crystal; space group; functional; result
MnCo2Ni5; Fmm2; DFT-r2SCAN; "bulk resistivity times mean free path along the axis where the product is largest 11.5 ×10⁻¹⁶ Ω m²; spin polarization P of the electric current 77 %"
CsBiMgBr6; P312; r2SCAN shifted to the HSE06 gap with spin–orbit coupling; "refractive index at 589 nm (E ⊥ c) 2.05; refractive index n in the crystallographic c direction at λ = 589 nm 1.98"
MnPtZn2; Pmmn; DFT-r2SCAN; atomic volume 14.2 Å3/atom
Sc4GeTe3; Cmmm; DFT-HSE06; calculated energy band gap 0.00 eV
Zr3RuO; Cmcm; DFT-r2SCAN; "reflectance (λ = 450 nm) 50 %; reflectance (λ = 550 nm) 50 %; reflectance (λ = 633 nm) 52 %; reflectance (λ = 650 nm) 52 %"
Mg2NiWO6; R3; r2SCAN+U; "bulk-to-shear modulus ratio 1.98; longitudinal sound velocity 6.77 km s⁻¹; transverse elastic wave velocity vt 3.72 km s⁻¹; vm 4.14 km s⁻¹; Debye temperature (ΘD) 565 K; theoretical minimum κL 1.7 W m-1 K-1"
Mg2CdSb2; P3m1; r2SCAN+rVV10; "electron density-of-states effective mass 0.63 m0; Nc at 300 K 1.2e+19 per cm³; energy of the next conduction band above the lowest one 1.38 eV; effective hole mass 0.43 m0; mdh* 0.93 m0; VB effective density of states at 300 K 2.2e+19 per cm³"
TlBeMnTe3; Cmcm; r2SCAN+rVV10; "N_6s(EF) of Tl in states/(eV·Tl atom) 0.078; N_6p(EF) of Tl in states/(eV·Tl atom) 0.12; N_3d(EF) of Mn in states/(eV·Mn atom) 0.26; N_5s(EF) of Te in states/(eV·Te atom) 0.010; N_5p(EF) of Te in states/(eV·Te atom) 0.51"